Simulation summary

rev-vdW-DF2 gives the reaction Ti(N(CH3)2)3(Cp)* + H* → Ti(N(CH3)2)2(Cp)* + HN(CH3)2* on Si-terminated C49-TiSi2(021) (axes a < c < b) (remark: this method missed its lab check; the saddle is only one stage's, and another may be higher; DFT didn't follow the whole path) a reaction barrier referenced to the separately adsorbed reactants of 1.27 eV.